Simulation summary

## Ba2InOsO6 [#225]
HSE06 results
electronic permittivity: 4.80
refractive index: 2.19
birefringence: 0.000
reflectance below the gap: 0.139
electronic polarisability: 18.6 Å³ per formula unit

## Li4SeO5 [#15]
HSE06 results
electronic permittivity: 2.77
refractive index: 1.66
birefringence: 0.067
reflectance below the gap: 0.062
electronic polarisability: 8.50 Å³ per formula unit

## lithium bisulfate [#14]
r2SCAN and r2SCAN+rVV10 results
electronic permittivity: 2.25
ionic permittivity: 2.48
refractive index: 1.50
birefringence: 0.050
reflectance below the gap: 0.040
electronic polarisability: 5.33 Å³ per formula unit

## BaAg2GeSe3S [#8]
r2SCAN and r2SCAN+rVV10 results
remark: has imaginary modes
electronic permittivity: 6.90
refractive index: 2.63
birefringence: 0.288
reflectance below the gap: 0.201
electronic polarisability: 32.3 Å³ per formula unit
highest polar longitudinal frequency: 393 cm-1

## ZnGeTeO6 [#149]
r2SCAN results
electronic permittivity: 3.90
ionic permittivity: 8.80
refractive index: 1.97
birefringence: 0.155
reflectance below the gap: 0.107
electronic polarisability: 11.4 Å³ per formula unit

## lithium tetrafluoroaurate [#15]
HSE06 results
electronic permittivity: 2.44
refractive index: 1.56
birefringence: 0.095
reflectance below the gap: 0.048
electronic polarisability: 5.94 Å³ per formula unit

## Ca2MgMoO6 [#14]
r2SCAN results
electronic permittivity: 4.49
ionic permittivity: 17.5
refractive index: 2.12
birefringence: 0.037
reflectance below the gap: 0.129
electronic polarisability: 14.8 Å³ per formula unit

## Ca5As3F [#140]
r2SCAN results
electronic permittivity: 7.87
ionic permittivity: 17.3
refractive index: 2.81
birefringence: 0.148
reflectance below the gap: 0.225
electronic polarisability: 35.7 Å³ per formula unit

## AgIn5Se4S4 [P-42m]
HSE06 results
electronic permittivity: 6.16
refractive index: 2.48
birefringence: 0.022
reflectance below the gap: 0.181
electronic polarisability: 56.6 Å³ per formula unit

## Li3AuS2 [#72]
HSE06 results
electronic permittivity: 4.89
refractive index: 2.21
birefringence: 0.068
reflectance below the gap: 0.142
electronic polarisability: 13.8 Å³ per formula unit

## MoPO4 [#63]
r2SCAN+U and HSE06 results
electronic permittivity: 3.51
ionic permittivity: 3.39
refractive index: 1.87
birefringence: 0.100
reflectance below the gap: 0.092
electronic polarisability: 7.72 Å³ per formula unit

## Mg5SeS4 [#139]
r2SCAN results
electronic permittivity: 5.06
ionic permittivity: 10.7
refractive index: 2.25
birefringence: 0.004
reflectance below the gap: 0.148
electronic polarisability: 25.0 Å³ per formula unit